Computed values

At the r²SCAN level, Pt3Au [Pm-3m] shows a density of states within about 0.4 eV of the Fermi level of 1.033 states/eV per atom.

According to MACE-MPA-0 (machine-learned potential), a neutral Pb monovacancy (11-fold site) in Pb4F7I [Cmcm] (24-atom cell, from the pure elements) (remark: doubtful: the cell's symmetry or starting geometry may have kept it from a lower structure) has a formation energy of 4.92 eV.

At the r²SCAN level, an I atom occupying a Se lattice site (next to 1 Rh and 2 Sb) in a sheet of RhSbSe4 (1 in 24) shows a work function of 4.98 eV.

At the r²SCAN+D3(BJ) level, the (110) surface of InGaAlP3 [Cmc21] (3.9 Å film) shows a calculated band gap of 2.58 eV.

At the r²SCAN+rVV10 level, RhCo3Ni2 [Pm] shows a density of states within about 0.4 eV of the Fermi level of 0.843 states/eV per atom, a spin polarisation near the Fermi level of -63.55 % and a largest spin moment on one atom of 2.039 μB.

At the PET-OMAD-S (machine-learned potential) level, a N atom occupying a C lattice site in Sc8C3Se3O [R-3m] (1 in 6) shows a substitution energy of -2.41 eV.

At the GGA-PBEsol level, ordered La2AsTe0.5S0.5 [Imma] shows a bulk modulus of 72 GPa.

At the HISS level, the (0001) facet of SnTe2 (tin ditelluride) [P-3m1] (5.7 Å film) (remark: doubtful) shows a calculated smallest direct gap of 0.832 eV.

At the DFT-LDA level, a W atom occupying a Mo lattice site (site 1 of 3) in Mo3VS3Te5 [P1] (1 in 6) (remark: doubtful: it includes the strain energy of another functional's geometry) shows a substitution energy of 0.38 eV.

According to MACE-MPA-0 (machine-learned potential), the (010) surface of Sc7Co2Se2 [Imm2] (6.9 Å film) has a surface energy of 1.61 J/m².

According to HSE, Rh3InGaS2 [R-3m] has an elastic constant C33 of 204.0 GPa, an elastic constant C44 of 39.99 GPa, a highest zone-centre vibration of the computed cell of 460.6 cm⁻¹, a Poisson's ratio (Hill average) of 0.306, a longitudinal speed of sound in a polycrystal of 4.966 km/s and a transverse speed of sound in a polycrystal of 2.623 km/s.

According to PBEsol+U, Sb substituting for S in Li2CuAsS4 [I-42m] (1 in 20) has a net spin moment of the cell of 0.997 μB and a largest spin moment on one atom of 0.285 μB.

At the MACE-MPA-0 (machine-learned potential) level, FeNi6 [I4/mmm] shows a formation energy of -0.02 eV per atom.

According to HSE, thenardite-type cadmium orthosilicate has a formation energy of -1.92 eV per atom.

According to r²SCAN, TiNiGe [P4/nmm] has a density of states within about 0.4 eV of the Fermi level of 0.536 states/eV per atom.

At the HSE level, the (110) facet of Y5NiAu4 [P4/mmm] (7.5 Å film) shows a density of states within about 0.2 eV of the Fermi level of 0.675 states/eV per atom.